DFT results

Task: estimate the PBEsol result for IrCr2SbO8 in Cmmm (-1.5% uniaxial strain along [001]).
Answer: density of states within about 0.4 eV of the Fermi level 0.275 states/eV per atom, spin polarisation near the Fermi level 79.20 %, largest spin moment on one atom 2.291 μB, energy relative to the unstrained cell 2.872 meV/atom and uniaxial stress, positive in tension -5.680 GPa